[DFT-HSE06] tetragonal Fe2AlO4 in I-4m2: sizes of the largest moments within atomic spheres (Fe) = 3.80 μB, sizes of the largest moments within atomic spheres (O) = 0.18 μB
[DFT-r2SCAN] monoclinic Sr2IrIn2 in C2/m: unscreened plasma energy of free electrons = 3.08 eV, least unscreened plasma energy over polarisations = 1.92 eV, lowest plasmon = 11.03 eV, plasmonic quality −ε1/ε2 at 633 nm = 0.04, sunlight absorbed by an opaque piece = 44 %, daylight through a 10 nm film = 32 %